Ga3SSeTe, Al_{Ga} defect (next to 1 Ga, 1 S and 2 Te) in a sheet, Al doping level: 16.7% by MVS (remark: doubtful) => CBM depth below vacuum 3.45 eV
GeHgTe4Tl2(100) (space group No. 121), 12.5 Å thick film by TASK => CBM depth below vacuum 4.25 eV